Simulation summary

Formula  Method  Remark  Ev(GdNbO4) - Ev(HfO2) [eV]  Ec(GdNbO4) - Ec(HfO2) [eV]
C2/c GdNbO4(010) on P42/nmc HfO2(100)  r²SCAN+rVV10 with HSE06 band edges  4f levels left out  -0.709  -1.83